K2Cu2SeS [C2/m] | DFT (PBEsol) | m_h* (harmonic average over directions) 0.170 m₀ | Hill shear modulus 26.80 GPa | Hill-averaged Young's modulus 66.73 GPa | Γ-point frequency of the computational cell's topmost phonon branch 305.2 cm^-1 | E_mix (ref. KCuSe and KCuS, both P63/mmc) 2.172 meV/atom | Poisson's ratio (Hill) 0.245